Calculated properties

At the PBEsol level, Ge substituting for Ga in CuGaS2 (space group Pmn21) (12.5% Ge) (remark: doubtful) shows an electronic density of states near the Fermi level (within about 0.4 eV) of 0.139 states/eV per atom.

According to LDA, Co₂Mn (space group P3̄m1) has an electronic density of states near the Fermi level (within about 0.4 eV) of 1.516 states/eV per atom.

According to r2SCAN, WNbSe₄ (space group P6̄m2) has an electronic density of states near the Fermi level (within about 0.4 eV) of 0.375 states/eV per atom.

According to PBE+D3(BJ), a neutral interstitial H atom in romarchite (tin monoxide) (cell size N_atoms = 32) has an electronic density of states near the Fermi level (within about 0.4 eV) of 0.074 states/eV per atom.

According to TPSS, PdNb2O3S3 (space group Cm) has an electronic density of states near the Fermi level (within about 0.4 eV) of 0.118 states/eV per atom.

At the PBE level, a neutral C monovacancy in InLa₃C (space group Pm3̄m) (cell size N_atoms = 40) shows an electronic density of states near the Fermi level (within about 0.4 eV) of 0.774 states/eV per atom.

At the PBE level, a neutral Al antisite on the Ti site (next to 2 Al, 3 As, 6 Pt and 4 Ti) in AlPt₂Ti₂As (space group Pmn2₁) (cell size N_atoms = 24) (remark: doubtful: the average over energy may be far from the value at the Fermi level itself, and can even change the other way) shows an electronic density of states near the Fermi level (within about 0.4 eV) of 0.569 states/eV per atom.

At the PBEsol level, a neutral N monovacancy in δ-titanium nitride (cell size N_atoms = 32) (remark: doubtful: the k-mesh, or the interpolation on it, may be too coarse) shows an electronic density of states near the Fermi level (within about 0.4 eV) of 0.407 states/eV per atom.

At the revPBE level, a substitutional Hf impurity at the Ti site in TaTiSr₂O₆ (space group P4/mmm) (substitution level 1/4) shows an electronic density of states near the Fermi level (within about 0.4 eV) of 0.203 states/eV per atom.

At the vdW-DF level, Sn₃CuO₄ (space group P4mm) (remark: doubtful) shows an electronic density of states near the Fermi level (within about 0.4 eV) of 0.192 states/eV per atom.

According to PBE, a neutral Re vacancy in Re3As2S3 (space group P-62m) (24-atom cell) has an electronic density of states near the Fermi level (within about 0.4 eV) of 0.557 states/eV per atom.

According to AM05, W₅Nb₃ (space group Im3̄m) has an electronic density of states near the Fermi level (within about 0.4 eV) of 0.490 states/eV per atom and a mixing energy relative to Nb and W in the Im3̄m structure of -57.35 meV/atom.

At the r²SCAN+D3(BJ) level, NbHfS₄ (space group P3̄m1) shows an electronic density of states near the Fermi level (within about 0.4 eV) of 0.334 states/eV per atom.

According to PBEsol, Cu₅Pt (space group Cmmm) has an electronic density of states near the Fermi level (within about 0.4 eV) of 0.340 states/eV per atom.

At the r2SCAN level, a substitutional S impurity at the P site (next to 3 Ta and 3 W) in MoWTaP₃ (space group P3m1) (substitution level 1/12) shows an electronic density of states near the Fermi level (within about 0.4 eV) of 0.417 states/eV per atom.

At the LDA level, Ni7PtGeSi3 (space group Pm) shows an electronic density of states near the Fermi level (within about 0.4 eV) of 0.398 states/eV per atom.

According to PBE, a neutral Hf monovacancy in ZrHfGe₂S₂ (space group P4mm) (cell size N_atoms = 24) has an electronic density of states near the Fermi level (within about 0.4 eV) of 0.219 states/eV per atom.

At the LDA level, a substitutional Sc impurity at the Zr site in Co₂Zr (space group Fd3̄m) (substitution level 1/8) shows an electronic density of states near the Fermi level (within about 0.4 eV) of 1.183 states/eV per atom.

According to PBEsol, a neutral O monovacancy (site 3 of 4) in NiLiP₂O₇ (space group C2) (cell size N_atoms = 33) has an electronic density of states near the Fermi level (within about 0.4 eV) of 0.271 states/eV per atom, a spin polarization near the Fermi level of -24.04 %, a cell spin magnetic moment of 5.175 μB and a max. atomic spin moment ms of 1.489 μB.

According to PBEsol, L10 AuPd (remark: doubtful) has an electronic density of states near the Fermi level (within about 0.4 eV) of 0.755 states/eV per atom.

According to r2SCAN, Ta2WRu (space group P4/mmm) has an electronic density of states near the Fermi level (within about 0.4 eV) of 0.463 states/eV per atom.

According to LDA, a neutral interstitial O atom in Ti₄ZrN₅ (space group I4/m) (cell size N_atoms = 30) has an electronic density of states near the Fermi level (within about 0.4 eV) of 0.375 states/eV per atom.

At the PBEsol level, a neutral Sb monovacancy in SnSb₂S₂Te₂ (space group R3̄m) (cell size N_atoms = 28) shows an electronic density of states near the Fermi level (within about 0.4 eV) of 0.372 states/eV per atom.

According to PBEsol, CrGe₂Se₃ (space group Immm) has an electronic density of states near the Fermi level (within about 0.4 eV) of 0.280 states/eV per atom, a spin polarization near the Fermi level of 93.68 % and a max. atomic spin moment ms of 3.567 μB.

According to PBEsol, Ti substituting for Zr in ZrReSi (space group P31m) (1 in 9) has an electronic density of states near the Fermi level (within about 0.4 eV) of 0.271 states/eV per atom.

According to LDA, a neutral C monovacancy in VBC (space group P6̄m2) (cell size N_atoms = 36) has an electronic density of states near the Fermi level (within about 0.4 eV) of 0.595 states/eV per atom.

At the PBE level, a substitutional Pd impurity at the Ru site in Co₃RuGeSi₃ (space group R3) (substitution level 1/4) (remark: doubtful) shows an electronic density of states near the Fermi level (within about 0.4 eV) of 0.472 states/eV per atom and a spin polarization near the Fermi level of -14.01 %.

At the PBEsol level, a neutral Sn antisite on the Ge site in GeSi₂C₂Sn (space group Cm) (cell size N_atoms = 36) shows an electronic density of states near the Fermi level (within about 0.4 eV) of 0.130 states/eV per atom.

At the r²SCAN+D3(BJ) level, MoTaS₃Se (space group P3m1) shows an electronic density of states near the Fermi level (within about 0.4 eV) of 0.360 states/eV per atom.

According to PBE, Zn on a lattice site in silver (space group Fm3̄m) (substitution level 1/27) (remark: doubtful) has an electronic density of states near the Fermi level (within about 0.4 eV) of 0.318 states/eV per atom.

At the r2SCAN level, WGeSi (space group I4mm) shows an electronic density of states near the Fermi level (within about 0.4 eV) of 0.149 states/eV per atom.

At the LDA level, a substitutional C impurity at the N site in MoTiN₂ (space group P6̄m2) (substitution level 1/18) shows an electronic density of states near the Fermi level (within about 0.4 eV) of 0.357 states/eV per atom.